Formula & Space group & Functional & Formation energy from the elements [eV/atom] \\
\hline
Ta2V4O9 & R-3, No. 148 & r²SCAN+U & -2.64 \\
Al4As2S3 & Pca2_1, No. 29 & r²SCAN+rVV10 & -0.94 \\
Ti2Ta & P6/mmm & r²SCAN+rVV10 & 0.06 \\
Sc4ZnAl3 & R-3m & r²SCAN & -0.46 \\